First-principles data

| formula | case | theory | remark | shift on doping of the lowest level into which the conduction band edge splits (majority spin) [eV] | spectral weight of the lowest level into which the conduction band edge splits (majority spin) [%] | shift on doping of the second-lowest level into which the conduction band edge splits (majority spin) [eV] | spectral weight of the second-lowest level into which the conduction band edge splits (majority spin) [%] |
|---|---|---|---|---|---|---|---|
| AlN (space group P6_3mc) doped with 6.7×10²⁰ cm⁻³ of S replacing 1.39% of the N atoms | periodic array of neutral dopants, undoped r2SCAN lattice, site symmetry m, no SOC | TASK on r2SCAN geometries | not checked against measurements | -1.558 | 8 | 0.078 | 87 |